Compound & Space group & Functional & T$_c$ (μ* = 0.10) [K] & T$_c$ (μ* = 0.16) [K] \\
\hline
D019 Ti3Ga & P63/mmc & r2SCAN & 0.00 & 0.00 \\
Zr$_5$Sn$_3$N & No. 193 & PBEsol with spin–orbit coupling & 0.37 & 0.00 \\